Calculated properties

Formula; Space group; System; Functional; Remark; Result
ScIn2N3; Immm; (010) surface, 7.0 Å film; HSE06; -; "mean NN distance 2.260 Å; geometric slab thickness excluding atomic radii 4.635 Å; minimum atomic pair distance r_min 2.178 Å"
Na3VBr6; C2; (100) surface, 6.7 Å film; r2SCAN; -; "mean NN distance 2.633 Å; minimum atomic pair distance r_min 2.426 Å"
Ba3Al2Ge2 (100); Immm, No. 71; slab thickness = 10.8 Å; r2SCAN; -; "mean NN distance 2.947 Å; geometric slab thickness excluding atomic radii 9.394 Å; minimum atomic pair distance r_min 2.442 Å"
PdCu3 (100); I4/mmm, No. 139; slab thickness = 3.7 Å; r2SCAN; -; "mean NN distance 2.492 Å; geometric slab thickness excluding atomic radii 2.005 Å; minimum atomic pair distance r_min 2.476 Å"
La4Cu2O; I4/mmm; (100) surface, 7.4 Å film; r2SCAN; -; "mean NN distance 2.637 Å; geometric slab thickness excluding atomic radii 5.323 Å; minimum atomic pair distance r_min 2.493 Å"
TiSe2; R-3m, No. 166; freestanding sheet, 1 monolayer; r²SCAN+D3(BJ); -; "mean NN distance 2.549 Å; thickness excluding van der Waals radii 3.048 Å; lattice parameter along the a axis 3.539 Å"
CaV2Ga4 (101); I4/mmm, No. 139; slab thickness = 4.0 Å; r2SCAN; -; "mean NN distance 2.466 Å; geometric slab thickness excluding atomic radii 2.588 Å; minimum atomic pair distance r_min 1.849 Å"
SrRhZn; -; slab cut parallel to the (100) plane, ≈9-Å-thick layer with the outermost Rh substituted by Cu, indices in the ordered crystal's lattice basis; PBEsol; -; "mean NN distance 2.631 Å; thickness excluding van der Waals radii 6.949 Å; nearest-neighbor distance between a substituted site and the rest of the film 2.424 Å"
TiVZn4 (110); P4/mmm, No. 123; slab thickness = 7.7 Å; r2SCAN; doubtful; "mean NN distance 2.605 Å; geometric slab thickness excluding atomic radii 6.065 Å; minimum atomic pair distance r_min 2.541 Å"
CuAsSe2; -; slab cut parallel to the (100) plane, ≈8-Å-thick layer with the outermost As substituted by Sb, indices in the ordered crystal's lattice basis; PBEsol; -; "mean NN distance 2.384 Å; thickness excluding van der Waals radii 6.209 Å; nearest-neighbor distance between a substituted site and the rest of the film 2.545 Å"
Hf2PdSi2 (100); Immm, No. 71; slab thickness = 7.6 Å; r2SCAN; -; "mean NN distance 2.540 Å; geometric slab thickness excluding atomic radii 5.772 Å; minimum atomic pair distance r_min 2.369 Å"
Ti3Zr2C2N3 (100); C2/m, No. 12; slab thickness = 17.9 Å; r2SCAN; -; "mean NN distance 2.113 Å; geometric slab thickness excluding atomic radii 16.85 Å; minimum atomic pair distance r_min 1.964 Å"
ordered Cd0.2Zn0.8S0.4Te0.6 (11-20); R3m, No. 160; slab thickness = 6.2 Å; HSE06; -; "mean NN distance 2.442 Å; geometric slab thickness excluding atomic radii 4.755 Å; minimum atomic pair distance r_min 2.261 Å"
Ba3Ag4Sn2 (110); C2/m, No. 12; slab thickness = 8.9 Å; r2SCAN; -; "mean NN distance 2.963 Å; geometric slab thickness excluding atomic radii 8.288 Å; minimum atomic pair distance r_min 2.727 Å"
CsCdInP2 (100); C2/m, No. 12; slab thickness = 6.8 Å; HSE06; -; "mean NN distance 2.744 Å; geometric slab thickness excluding atomic radii 4.606 Å; minimum atomic pair distance r_min 2.526 Å"
CaMnF6 (001); Fm-3m, No. 225; slab thickness = 4.0 Å; HSE06; -; "mean NN distance 1.860 Å; geometric slab thickness excluding atomic radii 3.523 Å; minimum atomic pair distance r_min 1.761 Å"
MgY3N; -; slab cut parallel to the (10-10) plane, thickness ≈ 8 Å, indexed as {211} in the underlying cubic cell, Sc substituted for the outermost Y; PBEsol; -; "mean NN distance 2.384 Å; thickness excluding van der Waals radii 7.239 Å; nearest-neighbor distance between a substituted site and the rest of the film 1.902 Å"
BaMgY2O5 (100); Immm, No. 71; slab thickness = 5.6 Å; HSE06; -; "mean NN distance 2.163 Å; geometric slab thickness excluding atomic radii 4.321 Å; minimum atomic pair distance r_min 1.910 Å"
MoAl (001); Fd-3m, No. 227; slab thickness = 6.2 Å; r2SCAN; -; "mean NN distance 2.611 Å; geometric slab thickness excluding atomic radii 4.720 Å; minimum atomic pair distance r_min 2.573 Å"
Ta2Ru3Al; P4/mmm; (101) surface, 5.9 Å film; r2SCAN; -; "mean NN distance 2.494 Å; geometric slab thickness excluding atomic radii 4.620 Å; minimum atomic pair distance r_min 2.443 Å"
TiW6; R-3; (11-20) surface, 17.6 Å film; r2SCAN; -; "mean NN distance 2.664 Å; geometric slab thickness excluding atomic radii 16.54 Å; minimum atomic pair distance r_min 2.534 Å"
ordered RuGe0.5Si0.5 (110); Fm-3m, No. 225; slab thickness = 4.2 Å; r2SCAN; -; "mean NN distance 2.462 Å; geometric slab thickness excluding atomic radii 2.352 Å; minimum atomic pair distance r_min 2.421 Å"
Zr4InC2S (11-20); P-6m2, No. 187; slab thickness = 8.4 Å; r2SCAN; -; "mean NN distance 2.375 Å; geometric slab thickness excluding atomic radii 7.274 Å; minimum atomic pair distance r_min 2.172 Å"
Zr2TaC2N (11-20); P3m1, No. 156; slab thickness = 9.7 Å; r2SCAN; -; "mean NN distance 2.176 Å; geometric slab thickness excluding atomic radii 8.130 Å; minimum atomic pair distance r_min 2.049 Å"